DFT results

We ran PBEsol ΔSCF on r²SCAN+rVV10 geometries on a C atom (in C4H10AlO; bonded to 3 H and C; one of 2 alike) of reacted AlMe2(OiPr) (split into C4H10AlO (on Al and O) and CH3 (on Al)) on clean α-Al<sub>2</sub>O<sub>3</sub>(0001) surface (adsorbed at an areal density of 0.73/nm²) (remark: not checked against measurements; other products may be lower) and found that its C 1s binding energy shift relative to C bonded to 3 H and C in gas-phase AlMe2(OiPr) is -0.24 eV.

We ran PBEsol on the band of the Si-F stretch of F bonded to Si (mixed with the motion of the slab's own bonds; 9 modes per cell) on β-Si3N4(0001) with 6.0 F and 6.0 NH per nm² (cell area 1.5 nm²) (remark: such values missed their lab check in r2SCAN+rVV10) and found that its intensity-weighted average harmonic wavenumber is 858 cm⁻¹.